Simulation summary

RPBE//rev-vdW-DF2 gives the reaction (MeCp)* → cyclo[C(CH2)CHCHCHCH]* + H* on Ru(0001) an energy barrier for the surface reaction from the adsorbed initial state of 0.35 eV.

r²SCAN+rVV10//rev-vdW-DF2 predicts that the reaction Mo(N(CH3)2)4* → Mo(N(CH3)2)3* + N(CH3)2* on Mo(110) precovered with 4.6 H per nm² (periodic surface cell of 1.75 square nanometres) (remark: the same calculation in rev-vdW-DF2 missed its lab check on clean surfaces' barriers; the top lies below the separated reactants or products) has an energy barrier for the surface reaction from the adsorbed initial state of -0.01 eV, a transition-state energy referenced to the vapour-phase reactant of -4.22 eV and a coverage-induced shift of the transition-state energy from its clean-surface value, both relative to the gas phase of 0.13 eV.

optB88-vdW//rev-vdW-DF2 gives the surface reaction SiH2N(CH3)2(ad) → N(CH3)2(ad) + SiH2(ad) on Si-terminated MoSi2(10-11) (hexagonal phase) (remark: the same calculation in rev-vdW-DF2 missed its lab check; the surface itself rearranges; further bonds break past the saddle) an energy barrier for the surface reaction from the adsorbed initial state of 0.36 eV.

optB88-vdW//rev-vdW-DF2 gives decomposition of adsorbed CCH2CH2CCCHCHC to adsorbed CCH2CH2C and adsorbed CCHCHC on the Ir(111) surface (remark: the same calculation in rev-vdW-DF2 missed its lab check) an energy barrier for the surface reaction from the adsorbed initial state of 1.60 eV.

r²SCAN+rVV10//rev-vdW-DF2 gives surface decomposition of SiBr2* to SiBr* + Br* on the Si termination of TiSi2(111) in the C54 phase (remark: the same calculation in rev-vdW-DF2 missed its lab check) an energy barrier for the surface reaction from the adsorbed initial state of 0.54 eV and a transition-state energy referenced to the vapour-phase reactant of -1.74 eV.

optB88-vdW//rev-vdW-DF2 gives the reaction CH3C(CH)CH3* → CH3C(C)CH3* + H* on Rh(111) (remark: the same calculation in rev-vdW-DF2 missed its lab check) an energy barrier for the surface reaction from the adsorbed initial state of 0.15 eV.